With DFT (PBE), we obtain for orthorhombic IrSi2Ta (space group Pmn21) an electronic DOS in a window of about ±0.2 eV centered on the Fermi energy of 0.401 states/eV per atom.